r2SCAN predicts that Mg<sub>2</sub>Ni<sub>5</sub>P<sub>3</sub> (space group #36) has a mean atomic volume of 12.5 Å^3/atom.
r2SCAN predicts that Ir2Ga9 (space group Pc) has an Ir 5d electron count per atom (filled states) of 8.0, a mean energy of the filled iridium 5d states measured from the Fermi level of -3.54 eV, a Ga 4s electron count per atom (filled states) of 1.1, a mean energy of the filled gallium 4s states measured from the Fermi level of -6.49 eV, a Ga 4p electron count per atom (filled states) of 2.0 and a mean energy of the filled gallium 4p states measured from the Fermi level of -4.34 eV.
r²SCAN+rVV10 gives Cd2SbP2I (space group C2/c) a Cd 4d electron count per atom (filled states) of 10, a DOS-weighted average of E − E<sub>VBM</sub> over occupied Cd 4d states of -8.38 eV, a Sb 5s electron count per atom (filled states) of 1.7, a DOS-weighted average of E − E<sub>VBM</sub> over occupied Sb 5s states of -8.91 eV, a Sb 5p electron count per atom (filled states) of 3.5 and a P 3p electron count per atom (filled states) of 3.8.
r2SCAN predicts that NiMn5S8 (space group F-43m) has a g(E<sub>F</sub>) of 0.30 per eV per atom.
r²SCAN+rVV10 shifted to the HSE06 gap predicts that C5H5ClN4 (space group Cmce) has a photon energy hν at the 1 per micron onset of direct absorption of 3.96 eV, a calculated offset of the absorption onset above the band gap of 0.06 eV, a photon energy hν at the 10 per micron onset of direct absorption of 5.00 eV, an absorption coefficient at 589 nm from direct transitions of 0.00 per μm and an ideal solar cell efficiency η (thickness L = 0.5 μm, direct absorption) of 0.0 %.
r2SCAN predicts that PtTaZn (space group #189) has a 5d-projected local density of states at the Fermi level per eV per tantalum atom of 0.75, a 5d-projected local density of states at the Fermi level per eV per platinum atom of 0.34 and a 3d-projected local density of states at the Fermi level per eV per zinc atom of 0.011.
r2SCAN gives Mn6FeRu (space group Cmmm) a mean atomic volume of 13.6 Å^3/atom.
r2SCAN gives Au<sub>4</sub>Ca<sub>3</sub>Ga<sub>7</sub> (space group #12) a 3d-projected local density of states at the Fermi level per eV per calcium atom of 0.35, a 5d-projected local density of states at the Fermi level per eV per gold atom of 0.074, a 4s-projected local density of states at the Fermi level per eV per gallium atom of 0.060 and a 4p-projected local density of states at the Fermi level per eV per gallium atom of 0.34.
r²SCAN+rVV10 shifted to the HSE06 gap gives CuMnRb<sub>2</sub>Se<sub>4</sub> (space group #70) a calculated offset of the absorption onset above the band gap of 0.10 eV, a photon energy hν at the 10 per micron onset of direct absorption of 0.67 eV, an absorption coefficient at 589 nm from direct transitions of 5.9 per μm and an ideal solar cell efficiency η (thickness L = 0.5 μm, direct absorption) of 5.3 %.
r2SCAN gives Ba<sub>3</sub>Ir<sub>2</sub>Sn<sub>4</sub> (space group #12) a C<sub>46</sub> of -1.3 GPa.
r²SCAN+rVV10 gives BiK<sub>2</sub>NpS<sub>4</sub> (space group #10) an electron effective mass m<sub>e</sub>* along the b direction of 0.25 m_e, a m<sub>n</sub>* at 7° to the bc-plane normal of 0.90 m_e and an effective mass m<sub>n</sub>* for electrons 7° away from the c axis of 3.2 m_e.
r2SCAN gives NpPaPu<sub>2</sub>S<sub>4</sub> (space group #10) a net magnetic moment μ of 0.41 μB/atom.